We ran r2SCAN+rVV10 on Dy-doped wurtzite AlN with Dy on 33.3% of cation sites (zero external stress, random alloy modelled by one Al32Dy16N48 SQS) and found that its density is 5.702 g/cm³, its effective polar phonon frequency (perpendicular to c) is 543 cm-1 and its effective polar phonon frequency (along c) is 452 cm-1.

We ran rev-vdW-DF2 on solid Hf(C7H15N2O)4 (C7H15N2O has SMILES CCN(C)C([O-])=NC(C)C) (molecular solid crystallizing in P21/c, primitive cell containing 4 formula units) and found that its density is 1.461 g/cm³ and its lattice constant along the unique axis is 19.379 Å.

When Sc-doped wurtzite GaN with Sc on 25% of cation sites ((0001) film, +1% biaxial strain, one Ga36Sc12N48 SQS) is calculated with r2SCAN+rVV10, the density is 5.308 g/cm³, the effective polar phonon frequency (perpendicular to c) is 532 cm-1 and the effective polar phonon frequency (along c) is 464 cm-1.

We ran r2SCAN+rVV10 on Lu-doped wurtzite GaN with Lu on 4.17% of cation sites (zero external stress, random alloy modelled by one Ga46Lu2N48 SQS) and found that its density is 6.363 g/cm³, its effective polar phonon frequency (perpendicular to c) is 551 cm-1 and its effective polar phonon frequency (along c) is 524 cm-1.